Cs3Au2I (P4/mmm) | SCAN | calculated smallest direct gap: 2.758 eV